Computed values

As2 Hf1 La2 O2 Ru1 (No. 115) was studied in r²SCAN, where its cell length a equals 4.040 Å, its c lattice constant equals 9.453 Å, its theoretical density equals 7.956 g cm⁻³, its average distance from each atom to its closest neighbor equals 2.501 Å and its avg. distance from Hf to its 8 NNs equals 2.745 Å.